{"compound": "alpha-quartz SiO2", "space_group": "P3221", "system": "Na migration by the interstitial mechanism, path: the lowest for long-range travel along one line, charge +1", "method": "PBEsol", "remark": "not checked against measurements", "E_mig [eV]": 0.06, "migration volume ΔVm = ∂Em/∂P [Å^3]": 1.1, "strain derivative of the migration barrier for biaxial strain in the (001) plane (tensile positive) [meV/%]": -4, "lower limit over orientations of the slope of hopping barrier versus tensile strain, uniaxial loading along [100] [meV/%]": -29, "largest (most positive) strain coefficient of the migration energy among orientations, under uniaxial tension along [100] [meV/%]": 12}
{"compound": "Ni", "space_group": "Fm-3m", "system": "B migration by the interstitial mechanism, path: the lowest for long-range travel", "method": "RPBE", "E_mig [eV]": 1.41}
{"compound": "bixbyite indium oxide", "system": "vacancy-mediated Fe diffusion on the In sublattice, path: the lowest for long-range travel, charge -3", "method": "HSE06", "remark": "not checked against measurements", "E_mig [eV]": 1.90}
{"compound": "orthorhombic disilicon dinitride oxide (Si2N2O)", "space_group": "Cmc21", "system": "migration of the Mn interstitial, path: the lowest for long-range travel along one line, charge +2", "method": "r2SCAN", "remark": "not checked against measurements", "E_mig [eV]": 0.70, "migration volume ΔVm = ∂Em/∂P [Å^3]": 9.0}
{"compound": "cubic titanium nitride (TiN)", "space_group": "Fm-3m", "system": "migration of the Mo interstitial", "method": "optB86b-vdW on r²SCAN geometries", "remark": "not checked against measurements", "migration energy for three-dimensional diffusion [eV]": 1.21, "E_sol of Mo at the highest saddle point (μ_Mo = E_bulk) [eV]": 11.60}
{"compound": "alpha-germanium", "system": "migration of the Mn interstitial, path: the lowest for long-range travel, charge +2", "method": "r2SCAN", "E_mig [eV]": 0.50}
{"compound": "Ta2AlC", "space_group": "P63/mmc", "system": "Ru migration by the vacancy mechanism, on Al's site, paired with a vacancy of Al", "method": "HSE06 on r²SCAN geometries", "remark": "not checked against measurements; a hybrid on so coarse a k-mesh is unreliable in a metal; activation energies built on it missed their lab check", "migration barrier within the (001) plane [eV]": 1.32, "highest saddle-point energy for solute jumps, relative to the most stable solute–vacancy pair [eV]": 1.32}
{"compound": "tetragonal tungsten disilicide (WSi2)", "space_group": "I4/mmm", "system": "Li diffusion via vacancies, substitutional on the Si site, paired with V_Si", "method": "RPBE on r²SCAN geometries", "remark": "not checked against measurements; activation energies built on it missed their lab check", "migration barrier within the (001) plane [eV]": 0.38, "Em (3D), upper bound [eV]": 2.00, "highest saddle-point energy for solute jumps, relative to the most stable solute–vacancy pair [eV]": 0.30}
{"compound": "θ-alumina", "system": "vacancy-mediated Si diffusion on the Al sublattice, path: the lowest for long-range travel along one line, charge -2", "method": "PBEsol", "remark": "not checked against measurements", "E_mig [eV]": 3.29}
{"compound": "diffusion of the Si vacancy along the coincidence interface of C54 TiSi2(001) with two sheets of graphene", "system": "matched at 1:4 surface cells, rotated by 0.1°, graphene strained by -2.8% and -3.4%, with a the shortest axis and c the longest", "method": "rev-vdW-DF2", "remark": "the same calculation in r2SCAN missed its lab check; an idealized interface", "[110] migration barrier [eV]": 1.05, "migration energy in the plane, orthogonal to [110] [eV]": 1.05, "lowest-direction migration energy relative to bulk [eV]": 0.69, "migration barrier in the easiest direction minus the bulk's, plus the segregation energy [eV]": -1.07}
{"compound": "adsorbed silicon atom on the Si-terminated surface of (10-10)-oriented C40 NbSi2", "system": "outermost atoms shifted to the lowest-energy configuration found without enlarging the as-cut cell", "method": "RPBE", "remark": "the same calculation in r2SCAN missed its lab check on pure metals' adatoms", "energy barrier to migration parallel to [010] [eV]": 0.86, "Ea of diffusion ∥ [010], formation energy included, stoichiometric crystal at 300 °C [eV]": 1.05, "activation energy for migration across [010] [eV]": 0.86, "activation energy for diffusion perpendicular to [010] (formation + migration), stoichiometric crystal at 300 °C [eV]": 1.04}
{"compound": "diffusion of the Al vacancy in bulk RhAl", "method": "r2SCAN", "remark": "this method missed its lab check", "E_mig [eV]": 2.22}